First-principles data

r2SCAN gives ScAg2Zn9 (R-3m) a DOS at the Fermi level of 0.22 per eV per atom.
r2SCAN predicts that W2Al (P-3m1) has a DOS at the Fermi level of 0.49 per eV per atom.
r2SCAN gives BaAu2Zn9 (I4_1/amd) a DOS at the Fermi level of 0.32 per eV per atom.
r2SCAN gives MoSi2-type Ti2Pd (I4/mmm) a DOS at the Fermi level of 0.58 per eV per atom.
r2SCAN predicts that BaRhSn2Ge (I4mm) has a DOS at the Fermi level of 0.44 per eV per atom.
r²SCAN+rVV10 gives Bi2AsS (R-3m) a DOS at the Fermi level of 0.46 per eV per atom.
r2SCAN predicts that BaCrS3 (Cm) has a DOS at the Fermi level of 0.62 per eV per atom.
r2SCAN predicts that SrPd4Sn2 (I4/mcm) has a DOS at the Fermi level of 0.38 per eV per atom.
r2SCAN predicts that CaPdSi (Imm2) has a DOS at the Fermi level of 0.38 per eV per atom.
r2SCAN gives LaMg7Cu5 (Imm2) a DOS at the Fermi level of 0.49 per eV per atom.
r2SCAN gives Ti4TaFe5 (P4/mmm) a DOS at the Fermi level of 0.41 per eV per atom.
r2SCAN gives GaRh2O6 (P4_2/mnm) a DOS at the Fermi level of 0.23 per eV per atom.
r²SCAN+rVV10 predicts that Y2Ag3SnTe6 (C2/m) has a DOS at the Fermi level of 0.19 per eV per atom.
r2SCAN predicts that V5CAs3 (P63/mcm) has a DOS at the Fermi level of 0.59 per eV per atom.
r2SCAN predicts that Ce2RhIr (P2_1/m) has a DOS at the Fermi level of 1.22 per eV per atom.
r2SCAN gives Sc2Cu (Cmcm) a DOS at the Fermi level of 0.97 per eV per atom.
r2SCAN gives Cu2Au7Al2 (Immm) a DOS at the Fermi level of 0.26 per eV per atom.
r2SCAN gives VPdGa2 (P4/mmm) a DOS at the Fermi level of 0.35 per eV per atom.
r2SCAN gives NdAuSn (P6_3mc) a DOS at the Fermi level of 0.14 per eV per atom.
r2SCAN predicts that Zr5FeRu4 (P4/mmm) has a DOS at the Fermi level of 0.28 per eV per atom.
r²SCAN+rVV10 predicts that rock-salt HgTe (Fm-3m) has a DOS at the Fermi level of 0.60 per eV per atom.
r²SCAN+rVV10 predicts that Cu2ZrTe3 (C2/m) has a DOS at the Fermi level of 0.024 per eV per atom.
r2SCAN predicts that Zr2Co2Ni (C2/c) has a DOS at the Fermi level of 0.84 per eV per atom.
r2SCAN predicts that Sr2Pt4AlGe3 (P-4m2) has a DOS at the Fermi level of 0.49 per eV per atom.
r2SCAN predicts that Ba5In5Si (P-6m2) has a DOS at the Fermi level of 0.38 per eV per atom.
r2SCAN predicts that Y5Ni2In4 (Pbam) has a DOS at the Fermi level of 0.61 per eV per atom.
r2SCAN gives Hf3GeN (Cmcm) a DOS at the Fermi level of 0.40 per eV per atom.
r2SCAN gives Mg8PdAg2 (C2/m) a DOS at the Fermi level of 0.33 per eV per atom.
r2SCAN gives EuGaGe (P6_3/mmc) a DOS at the Fermi level of 0.53 per eV per atom.
r2SCAN gives Zr6MoPd (I4/mmm) a DOS at the Fermi level of 1.12 per eV per atom.
r2SCAN gives Sr2RhPdH6 (I4/mmm) a DOS at the Fermi level of 0.14 per eV per atom.
r2SCAN predicts that LaCoAl4Si2 (P4/mmm) has a DOS at the Fermi level of 0.22 per eV per atom.